With r2SCAN meta-GGA, we obtain for CdThP$_2$O$_8$ in P$\bar{1}$, #2 a volume per atom of 12 Å³ per atom. With r2SCAN+rVV10, we obtain for ScIBr$_3$ in P$\bar{1}$, #2 a volume per atom of 38 Å³ per atom. With r2SCAN meta-GGA, we obtain for RuNiCoNb in Pmmm, #47 a volume per atom of 13 Å³ per atom. Calculations on RhBa$_4$S in C2/m, #12 with r2SCAN+rVV10 yield a volume per atom of 45 Å³ per atom. With r2SCAN meta-GGA, we obtain for MoW$_2$ in C2/m, #12 a volume per atom of 16 Å³ per atom. With r2SCAN+rVV10, we obtain for MgCaK$_2$Br$_6$ in P2$_1$/c, #14 a volume per atom of 30 Å³ per atom. Calculations on Sn$_3$Sc$_4$La$_2$O$_2$ in I4/mmm, #139 with r2SCAN meta-GGA yield a volume per atom of 23 Å³ per atom. With r2SCAN+rVV10, we obtain for Eu$_2$SrAsCl$_3$ in P4/mmm, #123 a volume per atom of 30 Å³ per atom. With r2SCAN+rVV10, we obtain for NpBi$_2$K$_3$S$_6$ in C2/m, #12 a volume per atom of 27 Å³ per atom. With r2SCAN meta-GGA, we obtain for Y$_3$CF$_3$ in R$\bar{3}$, #148 a volume per atom of 16 Å³ per atom. Calculations on CoMnAs$_6$ in C2/m, #12 with r2SCAN meta-GGA yield a volume per atom of 18 Å³ per atom. Calculations on NbCu$_2$LaBa$_2$O$_8$ in I4/mcm, #140 with r2SCAN+U yield a volume per atom of 14 Å³ per atom.